First-principles data

DFT (r2SCAN) predicts that delafossite CuGaO2 in R-3m, rhombohedral has a magnetization M of 0.00 μB per atom.
r2SCAN+U gives NaCoTaO4 in Pc, monoclinic (remark: the magnetic order is undecided) a magnetization M of 0.09 μB per atom.
r2SCAN+rVV10 predicts that a (0 1 0) slab of Y2Rh2IrAuHg2 in Pmmm, orthorhombic has a surface energy per unit area of 1.71 J/m^2.
DFT (r2SCAN) predicts that MnZn2As2 in P42/nmc, tetragonal has a B_0 of 62 GPa.
r2SCAN+rVV10 gives YbYI5 in C2/m, monoclinic a magnetization M of 0.00 μB per atom.
DFT (r2SCAN) predicts that Fe2W2O9 in P21/m has a maximum local magnetic moment of 3.69 μ_B, a magnetization of 0.00 T and a lowest energy among non-FM spin configurations, referenced to FM of -83 meV per magnetic atom.
DFT (r2SCAN) predicts that a (1 0 -1) slab of BaMo3O10 in P21/c, monoclinic has a surface energy per unit area of 0.35 J/m^2.
DFT (r2SCAN) gives BaCu3NbO5 in P1, triclinic a volume of 14.2 A^3/atom.